Cu₂In₂Sb (space group No. 12), Pt_{Cu} defect, 1 in 12; PBEsol (remark: doubtful: it relaxed to a cell whose proportions differ from the given one's by over 8%); energy of substitution -1.00 eV
LuScHfO5 (space group Cmc21), neutral Hf-on-Sc antisite, 32-atom cell; optPBE-vdW; calculated widest DOS gap near the Fermi level EF 4.725 eV; calculated energy separation between the highest filled and lowest empty states 0.000 eV
NaLiPo (space group P4/nmm), Cd substituting for Li, 1 in 8; r²SCAN+SOC; energy of substitution 2.14 eV
CaAg₂GeF₈ (010) (space group No. 65), 7.6 Å film; HISS; electron affinity (EA) 3.34 eV
Rb2K2BeAs2, (11-20) film, about 8 Å thick (on the ordered crystal's own axes), with Fe for the outermost Be; r2SCAN; electron affinity (EA) 2.10 eV
Hf2TiC3 (space group P-3m1), Si substituting for C (site 3 of 4), 1 in 24; r2SCAN; a 3.237 angstrom; length of lattice vector c 15.82 angstrom; doped-site bond distance d_avg, averaged over the 6 nearest neighbours 2.449 angstrom; per-atom volume change ΔV/V0 2.043 %
La₄YSe₅ (space group No. 139), P_{Se} defect (next to 6 La), 1 in 25; mBEEF (remark: doubtful: it includes the strain energy of another functional's geometry); energy of substitution 0.19 eV
ZnIn₂ (space group No. 225), Cd_{In} defect, 1 in 16; PBEsol (remark: doubtful); DOS near EF (about ±0.4 eV) 0.343 states/eV per atom
Au₇Al₃ (space group No. 186), Va_{Au}⁰ defect (7-fold site), 40-atom cell; PBEsol; DOS near EF (about ±0.4 eV) 0.290 states/eV per atom
CaTaIr (101) (space group No. 129), 15.0 Å film; vdW-DF-C09; DOS near EF (about ±0.2 eV) 0.811 states/eV per atom
AgCd2AlSe4 (space group I-42m), (100) surface, 12.0 Å film; HSE06; electron affinity (EA) 4.72 eV
K₆AsBi (11-20) (space group No. 187), 14.9 Å film; HISS; calculated band-gap energy 0.38 eV